Computed values

When hexagonal Ba3Sr3Hg2Si [#189] is calculated with r2SCAN, the density is 5.13 g/cm³ and the cohesive energy is 2.26 eV/atom.
We ran r2SCAN on hexagonal Mg2InN [#194] and found that its resistivity at 300 K of a square wire 8 nm wide in r2SCAN is 42.2 μΩ cm.
When orthorhombic ordered Sr0.75Ca0.25Sn4 [#44] is calculated with r2SCAN, the density is 6.39 g/cm³, the energy above competing phases is 68 meV/atom, the cohesive energy is 3.27 eV/atom and the states at Fermi level is 0.52 per eV per atom.
When monoclinic RbB2F7 [#5] is calculated with r2SCAN+rVV10, the lowest optical vibration at Γ is -25 cm⁻¹ and the highest vibration at Γ, with the longitudinal shift is 1330 cm⁻¹.
When hexagonal RbSr(CO3)F [#187] is calculated with r2SCAN, the formation energy is -2.6 eV/atom.
When trigonal Li3Cu2P2 [#156] is calculated with r2SCAN, the volume is 15 Å³/atom.
When Sr4Cl5F3 [Pm] is calculated with r2SCAN, the electronic permittivity is 2.81, the lowest optical vibration is 71 cm⁻¹ and the top vibration frequency is 340 cm⁻¹.
When monoclinic Hg3SnF6 [#12] is calculated with an independent-particle absorption spectrum (r2SCAN, shifted to HSE06's gap), the birefringence at 589 nm is 0.981, the refractive index at 589 nm is 2.21 and the theoretical height of the onset of absorption above the band gap is 0.36 eV.
We ran PBEsol on hexagonal Sc7P3 [#186] and found that its formation energy is -1.0 eV/atom.
We ran DD-r2SCANH with spin-orbit coupling on trigonal Tl2SeO3 [#147] and found that its excess of the least direct gap over the band gap by DD-r2SCANH is 0.20 eV.
We ran r2SCAN+rVV10 on Li2HgPb [Fm-3m] and found that its density is 9.13 g/cm³, its energy above competing phases is 18 meV/atom, its cohesive energy is 2.10 eV/atom and its states at Fermi level is 0.31 per eV per atom.
We ran r2SCAN on SrVO2(PO4) [P21/c] and found that its density is 3.86 g/cm³, its energy above competing phases is -12 meV/atom and its cohesive energy is 5.81 eV/atom.